Computed values

When tetragonal MgCs2I2Br2 (space group I4/mmm) is calculated with HSE06, the calculated band gap is 3.95 eV.